Simulation summary

Task: estimate the HSE06 with spin–orbit coupling result for electrons in LaYCu2O2Te2 in P4mm.
Answer: largest ratio of power factor to scattering time at 300 K 5.9 ×10¹⁰ W/(m K² s), largest ratio of power factor to scattering time at 600 K 14 ×10¹⁰ W/(m K² s) and largest ratio of power factor to scattering time at 900 K 31 ×10¹⁰ W/(m K² s)

Q: What does r²SCAN with spin–orbit coupling give for holes in Ca4PtO6 in R-3c (remark: The holes are so heavy that they may hop rather than move in bands, which the calculation assumes)?
A: The largest ratio of power factor to scattering time at 300 K is 6.9 ×10¹⁰ W/(m K² s), the largest ratio of power factor to scattering time at 600 K is 7.0 ×10¹⁰ W/(m K² s) and the largest ratio of power factor to scattering time at 900 K is 6.5 ×10¹⁰ W/(m K² s).